Simulation summary

1. TiLa2O5 (No. 62), -3% uniaxial strain along [100]: PET-OMat-S (machine-learned potential) strain energy E_s 4.665 meV atom⁻¹, longitudinal stress in uniaxial tension (+) or compression (−) -3.027 GPa
2. VGaCSi (No. 156): revTPSS density of states within about 0.2 eV of the Fermi energy 0.579 states/eV per atom, mean carrier speed at the Fermi energy 2.950 10⁵ m/s, spin polarization around the Fermi energy 42.49 %, largest local spin magnetic moment μ_spin 0.492 Bohr magnetons
3. NaZnBO3 (C2/c): LAK m_h* (harmonic average over directions) 1.407 m_e
4. Bi2In2Ni3 (No. 12), +2.4% biaxial strain in the (010) plane: PBEsol density of states within about 0.2 eV of the Fermi energy 0.477 states/eV per atom, strain energy E_s 5.276 meV atom⁻¹, half-trace of the in-plane stress tensor (compression negative) 1.779 GPa
5. CuSn2ZnO4 (P4mm), at 1 GPa: r²SCAN+D3(BJ) volume strain ε_V -2.288 %
6. ordered Si1.5Ge0.5C (No. 119), +1.6% uniaxial strain along [110], other dimensions held: PBEsol calculated electronic band gap 0.00 eV
7. LiPrOS (No. 129): CHGNet 0.3.0 (machine-learned potential) lowest Γ-point phonon frequency excluding acoustic modes (imaginary reported as negative) 71.76 cm⁻¹
8. CdTeO4 (No. 216), at 1.5 GPa: PBE0 calculated electronic band gap 4.26 eV